amorphous SiO2 with 4.1 OH per 100 Å² of surface, reaction O-H* + MoCp2H2 → O-MoH(C5H5)2* + H2 (MoCp2H2 = bis(cyclopentadienyl)dihydridomolybdenum) at a full inhibitor layer of bis(dimethylamino)dimethylsilane (bound by SiMe2(NMe2)2 + H* → SiC4H12N* + C2H7N; 2.1 per nm²), less one molecule per cell,, 1.45 nm² slab cell, gas phase at 10 Pa by transition-state theory on optB88-vdW//r2SCAN+rVV10 (remark: not checked against measurements; a spectator ligand has slipped on or left its metal; includes a rearrangement of the surface; one patch of a glass that a learned potential made; the reference layer relaxed to a lower form; the slab has a lower form; with estimated vibrations) -> log10 of the net rate per site in s⁻¹, ignoring competing reactions (150 °C) -19.2, log10 of the net rate per site in s⁻¹, ignoring competing reactions (250 °C) -15.6, log10 of the net rate per site in s⁻¹, ignoring competing reactions (350 °C) -13.2
N(CH3)2 adsorbed on the Al-terminated (110) surface of γ-TiAl by rev-vdW-DF2 -> shortest bond from adsorbate N to surface Al 2.02 Å, C-H bond length within the adsorbate 1.10 Å, C-N bond length within the adsorbate 1.48 Å
a-InGaZnO4 at a low density of 4.75 g/cm³, O atom (bonded to 2 In and 1 Zn at 1.89 to 2.10 Å), defect-free, melt-quenched sample 2 by r2SCAN with semicore states (remark: such values missed their lab check; a learned potential made the glass) -> quadrupole coupling C_Q of ¹⁷O 2.97 MHz
aqueous Ge-H bond hydrolysis in Ge(GeH3)3-H (a Ge model cluster), microsolvated by 3 additional waters, in pure water, direct adduct-free channel by LC-ωPBE-D3(BJ)/SMD//B3LYP-D4 (remark: this method missed its lab check; ωB97M-V's barriers for Ge and SiGe are far above those from measured etch rates) -> Gibbs energy barrier at 25 °C (largest rise from the reactants or any minimum reached first) 199.7 kJ/mol, log10 of the Eyring rate per bond in s⁻¹ (25 °C, in pure water) -22.2
(Be, O)-codoped Al0.67Sc0.33N in the layered hexagonal structure (buckling fixed at zero, 4.17% cation and 4.17% anion substitution, respectively), zero pressure, one Al30Sc16Be2N46O2 SQS by DFT-LDA (remark: not checked against measurements) -> energy relative to the wurtzite phase 44.9 meV per formula unit
single gas-phase pair of neutral H and Pb atoms, lowest state found, E(AB) − E(A) − E(B) by scalar-relativistic r2SCAN (remark: not checked against measurements; lacks spin-orbit coupling, which matters here) -> interaction energy (1 Å apart) 11.15 eV, interaction energy (1.1 Å apart) 6.138 eV, interaction energy (1.2 Å apart) 2.846 eV, interaction energy (1.3 Å apart) 0.691 eV, interaction energy (1.4 Å apart) -0.701 eV, interaction energy (1.5 Å apart) -1.576 eV
SiClCH3 adsorbed on Si-terminated TiSi2(111) (Strukturbericht C54) by rev-vdW-DF2 (remark: this method missed its lab check) -> formation energy (against CH4(g), SiH4(g), HCl(g) and H2(g)) -1.14 eV
a-Al2O3 functionalized with OH at 7.2 groups/nm², surface O atom (bonded to H and Al, and to Si of the adsorbate; 0.2 Å below the adsorbate-free surface's top heavy atom) beside intact adsorbed SiH2Cl2, surface coverage 0.90 nm⁻² by r2SCAN ΔSCF on r2SCAN+rVV10 geometries (remark: its lab check passed, but had no case like this; one small patch, and a learned potential made the glass; the surface is metastable, as it has a lower form; a bond of the surface opens) -> core-level O 1s binding energy (from the vacuum level of the adsorbate-free surface, calibrated to one measured line) 538.39 eV, core-level O 1s binding-energy shift (relative to the substrate's own line) 2.36 eV, initial-state part of the O 1s shift (relative to the substrate's own line) 1.58 eV, final-state (screening) part of the O 1s shift (relative to the substrate's own line) 0.78 eV